Computed values

Formula & Symmetry & Case & Theory & Remark & Result \\
\hline
ordered Si$_{0.0625}$Ge$_{0.9375}$ & P3m1, #156 & +2% biaxial strain in the (0001) plane, other dimensions held & GFN1-xTB (tight binding) & - & energy relative to the unstrained structure 9.459 meV/atom; average in-plane stress (σ$_{xx}$ + σ$_{yy}$)/2 (tensile > 0) 2.954 GPa \\
MgHg3S3Se & Pm & -2% biaxial strain in the (001) plane & DFT-PBE & - & energy relative to the unstrained structure 4.815 meV/atom; average in-plane stress (σ$_{xx}$ + σ$_{yy}$)/2 (tensile > 0) -1.407 GPa \\
InVN$_{2}$Cl$_{2}$ & Cm, #8 & -1% biaxial strain in the (100) plane & PBE+D3(BJ) & - & energy relative to the unstrained structure 1.587 meV/atom; average in-plane stress (σ$_{xx}$ + σ$_{yy}$)/2 (tensile > 0) -1.211 GPa \\
SnPtTe$_{4}$ & P2/m, #10 & -2% biaxial strain in the (010) plane & DFT (LDA) & - & energy relative to the unstrained structure 8.029 meV/atom; average in-plane stress (σ$_{xx}$ + σ$_{yy}$)/2 (tensile > 0) -2.552 GPa \\
Sn2Pt2S4Te3Se & - & sheet, +4.5% uniaxial strain along a shortest lattice vector & DFT-PBEsol & - & energy relative to the unstrained structure 14.08 meV/atom; σ$_{2D}$ (uniaxial, tensile positive) 2.502 N/m \\
ZrSnS$_{2}$Se$_{2}$ & C2, #5 & -3% uniaxial strain along [010] & DFT-PBE & - & energy relative to the unstrained structure 0.761 meV/atom; uniaxial stress (tension positive) -0.244 GPa \\
SnGe2Si3N8 & Pm & -1.2% biaxial strain in the (010) plane & PET-MAD-S 1.6 (machine-learned potential) & - & energy relative to the unstrained structure 4.234 meV/atom; average in-plane stress (σ$_{xx}$ + σ$_{yy}$)/2 (tensile > 0) -4.774 GPa \\
ordered Zr$_{0.5}$Ti$_{0.5}$Mo$_{2}$N$_{3}$ & P-3m1, #164 & +2.25% biaxial strain in the (0001) plane & PET-OMAD-S (machine-learned potential) & - & energy relative to the unstrained structure 16.07 meV/atom; average in-plane stress (σ$_{xx}$ + σ$_{yy}$)/2 (tensile > 0) 10.86 GPa \\
ordered Hf$_{0.4}$Zr$_{0.4}$Ti$_{0.2}$N & R-3m, #166 & -0.5% biaxial strain in the (0001) plane & SevenNet-l3i5 (machine-learned potential) & - & energy relative to the unstrained structure 0.749 meV/atom; average in-plane stress (σ$_{xx}$ + σ$_{yy}$)/2 (tensile > 0) -2.089 GPa \\
SiO2 & P6222 & +3% biaxial strain in the (0001) plane, other dimensions held & non-SCC DFTB (tight binding) & - & energy relative to the unstrained structure 21.66 meV/atom; average in-plane stress (σ$_{xx}$ + σ$_{yy}$)/2 (tensile > 0) 8.527 GPa \\
Cu2ZnSnO4 & P-3m1 & +2.25% biaxial strain in the (0001) plane, other dimensions held & rigid-ion Morse (force field) & - & energy relative to the unstrained structure 9.239 meV/atom; average in-plane stress (σ$_{xx}$ + σ$_{yy}$)/2 (tensile > 0) 4.725 GPa \\
BiIn2SbTe6 & - & sheet, -1% uniaxial strain along a shortest lattice vector & MACE-MPA-0 (machine-learned potential) & - & energy relative to the unstrained structure 0.521 meV/atom; σ$_{2D}$ (uniaxial, tensile positive) -0.514 N/m \\
stannite-type Cu$_{2}$CdSnSe$_{4}$ & - & +2% biaxial strain in the (001) plane & CHGNet 0.3.0 (machine-learned potential) & - & energy relative to the unstrained structure 0.686 meV/atom; average in-plane stress (σ$_{xx}$ + σ$_{yy}$)/2 (tensile > 0) 0.271 GPa \\
ordered Hf$_{0.5}$Zr$_{0.5}$S$_{2}$ & P-3m1, #164 & -4.5% uniaxial strain along [1-100] & MACE-MPA-0+D3(BJ) (machine-learned potential) & - & energy relative to the unstrained structure 20.32 meV/atom; uniaxial stress (tension positive) -6.455 GPa \\
GdRu$_{2}$Ge$_{2}$ & I4/mmm, #139 & +0.5% biaxial strain in the (001) plane & SevenNet-0 (machine-learned potential) & - & energy relative to the unstrained structure 0.558 meV/atom; average in-plane stress (σ$_{xx}$ + σ$_{yy}$)/2 (tensile > 0) 0.972 GPa \\
Ta$_{2}$O$_{5}$ & Pmmn, #59 & -1.5% biaxial strain in the (100) plane & PET-OMat-S+D3(BJ) (machine-learned potential) & doubtful & energy relative to the unstrained structure 9.573 meV/atom; average in-plane stress (σ$_{xx}$ + σ$_{yy}$)/2 (tensile > 0) -7.473 GPa \\